1. [Cu(H₂O)₄]⁺(aq) + C₃H₃NS(aq) ⇌ [Cu(C₃H₃NS)(H₂O)₃]⁺(aq) + H₂O, ligand, in any protonation state: thiazole: ωB97M-V/SMD//B3LYP-D4 with 12 explicit outer waters (remark: this method missed its lab check; the method's mean absolute error on like measurements is 1.8 log units) log10 K_assoc at T = 25 °C 5.2, standard reaction Gibbs energy at 25 °C -29.9 kJ/mol
2. the Σ57 (445)[1-10] symmetric tilt grain boundary in CsCl-type NiAl: RPBE (remark: not checked against measurements; the cut leaves faces that lie above the crystal's plain ones) W_sep (work of separation) 3.05 J/m^2